When SbAsP₂ in P2₁2₁2₁ is calculated with r2SCAN+rVV10, the ΔHf is 0.1 eV/atom.